We ran HISS on interstitial H in amorphous InGaZnO4 (cooled at 270 K/ps) (168-atom sample no. 4, Fermi level at the conduction band minimum, against ½H2) (remark: a learned potential made the glass; not checked against measurements; includes a lasting rearrangement of the glass) and found that its lowest formation energy over all sites for a hydroxyl next to two trapped electrons at charge -1 is -1.17 eV.